Calculated properties

1. monoclinic RuMnAs₂P₂ (P2/m, No. 10), 1/1 SL: PBEsol+SOC total magnetic moment per atom 0.17 μB per atom
2. tetragonal NiPt₂Pd₂Fe₃ (I4mm, No. 107), 1/1 SL: DFT (PBEsol) total magnetic moment per atom 1.37 μB per atom
3. PdNi2 (P-3m1): PBEsol+SOC total magnetic moment per atom 0.56 μB per atom
4. tetragonal Ni₂CoFe (P4/mmm, No. 123): AM05 total magnetic moment per atom 1.39 μB per atom